According to HSE06, neutral V_Ru (next to 6 Ru and 8 Ta) in Cu1 Ru4 Ta3 in No. 47 (32-atom cell) has a DOS within ~0.4 eV of EF of 0.231 states/eV per atom.

At the PBEsol+DMFT level, the (110) Mn2 Nb1 Zr1 surface in No. 225 (8.7 Å film) shows a largest lasting magnetic moment of any d shell in the paramagnetic regime of 2.560 μ_B and a largest equal-time local magnetic moment of any d shell of 3.039 μ_B.

At the rMS-RPBEl level, Al_Si (site 2 of 4) in Ba2 Mg3 Si4 in No. 2 (1 in 16) shows a DOS within ~0.4 eV of EF of 0.240 states/eV per atom.

According to r²SCAN, ordered PdSe0.25S1.75 in No. 146 has a mean atomic volume of 17.7 Å³ per atom.

At the HSE06 level, neutral V_Ge (10-fold site) in Ba1 Ge4 Pd6 in No. 187 (33-atom cell) shows a DOS within ~0.4 eV of EF of 0.324 states/eV per atom.

At the PET-MAD-S 1.6 (machine-learned potential) level, a neutral Al vacancy (5-fold site) in La2Zn4Al3Si in P-4m2 (40-atom cell, from the pure elements) shows a defect formation energy of 0.90 eV.

At the HSE06 level, the (100) surface of Mg3WRh4 in I4/mmm (10.9 Å film) shows a DOS within ~0.2 eV of EF of 0.306 states/eV per atom.

According to HSE06, Ag1 F4 Na1 O4 V2 in No. 13 has a calculated largest energy gap near the Fermi level of 3.111 eV and a calculated gap between the highest occupied and lowest unoccupied levels of 3.111 eV.

According to LDA, the (110) InSb-IV surface in No. 63 (13.0 Å film) (remark: doubtful) has a DOS within ~0.2 eV of EF of 0.501 states/eV per atom.

At the LDA level, neutral Sn_S in Cu1 S3 Se1 Sn2 in No. 166 (28-atom cell, from the pure elements) shows a defect formation energy of 1.59 eV.

At the r²SCAN level, the (0001) surface of CmCl3 in P63/m (4.1 Å film) shows an electron affinity (EA) of 4.20 eV.

According to PBEsol, Cd_Mg (next to 4 Mg and 12 Ni) in Mg3 Ni8 Y1 in No. 160 (1 in 12) has a substitution energy E_sub of 0.53 eV.

At the HSE06 level, the (100) Sr1 Te3 surface in No. 113 (3.9 Å film) shows an ionisation energy of 4.94 eV.

At the r2SCAN+D3(BJ) level, Hf1 Se8 Sn1 Ta2 in No. 10 shows a ΔHf of -0.94 eV/atom.

According to HSE06, a neutral Te vacancy (site 2 of 5) in W3MoSe3Te5 in Cm (24-atom cell) has a calculated largest energy gap near the Fermi level of 0.811 eV and a calculated gap between the highest occupied and lowest unoccupied levels of 0.811 eV.

At the LDA level, the (100) surface of AuAsO3 in C2/m (4.8 Å film) shows an ionisation energy of 6.46 eV.

At the PET-OMat-S (machine-learned potential) level, ordered Hf2TiSi1.5Ge0.5 in No. 38 shows a ΔHf of -0.77 eV/atom.

According to PBEsol, the (110) O4 Ti1 V1 surface in No. 51 (7.9 Å film) has a DOS within ~0.2 eV of EF of 0.301 states/eV per atom, a spin polarisation near the Fermi level of 76.92 % and a highest spin magnetic moment among all atomic sites of 1.092 μ_B.

At the PBEsol+DMFT level, full-Heusler FeCo2Ge shows a largest lasting magnetic moment of any d shell in the paramagnetic regime of 2.575 μ_B and a largest equal-time local magnetic moment of any d shell of 2.762 μ_B.

At the HSE06 level, Cr1 Cs1 P2 S7 in No. 5 shows a calculated largest energy gap near the Fermi level of 2.920 eV, a calculated gap between the highest occupied and lowest unoccupied levels of 2.920 eV and a highest spin magnetic moment among all atomic sites of 2.943 μ_B.

At the HSE06 level, C14 Laves phase URe2 shows a DOS within ~0.4 eV of EF of 1.151 states/eV per atom.

According to MACE-MPA-0 (machine-learned potential), Zr8Sn2C4SbAs in Imm2 has a Hill-averaged shear modulus GH of 86.85 GPa, a Young's modulus E in the Hill approximation of 220.3 GPa, a maximum zone-centre phonon frequency ω_max of the modelled cell of 502.4 1/cm, an enthalpy of mixing ΔH_mix from the P-6m2 end members Zr4SnC2Sb and Zr4SnC2As of 11.97 meV/atom, a Poisson's ratio (Hill) of 0.268 and a speed of sound (longitudinal, polycrystalline) of 6.173 km s⁻¹.

According to PBEsol, the (101) In2 Ir3 V1 surface in No. 123 (8.4 Å film) has a vacuum work function of 4.35 eV.

At the r2SCAN+SOC level, the (100) Cu1 Ga1 Pt4 surface in No. 12 (5.5 Å film) (remark: doubtful: it includes the strain energy of another functional's geometry) shows a surface energy σ of 1.82 J/m2.